DFT results

Calculations on the hexagonal ScTe (11-20) surface in No. 194 (film thickness 8.1 Å) with HSE06 yield a density of states within about 0.4 eV of the Fermi level of 0.659 states/eV per atom. With r²SCAN+SOC, we obtain for Se substituting for S in V2CS in R-3m (1 in 7) a density of states within about 0.4 eV of the Fermi level of 0.664 states/eV per atom.